Computed values

DFT (PBEsol) gives the band of the symmetric C-H stretch of CH3 bonded to Si (3 modes per cell) at the reacting site after the step N-H* + SiMe3(NMe2) → N-SiMe3* + HNMe2 on (101) surface of α-cristobalite SiO2 with 4.9 NH2 groups per nm² (cell area 1.6 nm²) (remark: one of several forms of this termination; the product may have lower forms) an average length of the bonds undergoing the stretching vibration of 1.104 Å.
rev-vdW-DF2 predicts that the band of the symmetric B-H stretch of BH2 bonded to two Si (one mode per cell) at the reacting site after the step BH3(g) + H* → BH2* + H2(g) (at a surface Si atom) on Si(001)(2×1)-H (cell area 2.4 nm²) (remark: the product may have lower forms) has an average length of the bonds undergoing the stretching vibration of 1.213 Å.